With HSE06+D3(BJ), we obtain for H_i near the a-HfO2/1L-WS2 interface (monolayer WS2, 0.4 Å from interface 2, O CN = 1 at q = +1, Hf CN = 1 at q = -1) (remark: one site in one model; one charge is only metastable; this method missed its lab check; includes rebonding) an unrelaxed 0 → +1 transition level above the valence band of monolayer WS2 of 0.77 eV, a relaxation energy after the vertical transition from charge 0 to +1 of 3.48 eV and a configuration-coordinate difference ΔQ between the +1 and 0 charge states of 8.8 amu^½ Å.